trirutile O6V2W was studied in Boltzmann equation in r2SCAN+U, where its proportion of κ_lat carried by intermode tunnelling at 300 K calculated with r2SCAN+U equals 6 % and its mean phonon Γ/ω (r2SCAN+U, 300 K) equals 1.9 %. Within Boltzmann equation in r2SCAN+U, T′-phase CuLa2O4 is found to have a proportion of κ_lat carried by intermode tunnelling at 300 K calculated with r2SCAN+U of 4 % and a mean phonon Γ/ω (r2SCAN+U, 300 K) of 2.5 %. Within Boltzmann equation in r2SCAN+U, OV (Pmmn, #59) is found to have a proportion of κ_lat carried by intermode tunnelling at 300 K calculated with r2SCAN+U of 0.00 % and a mean phonon Γ/ω (r2SCAN+U, 300 K) of 0.5 %.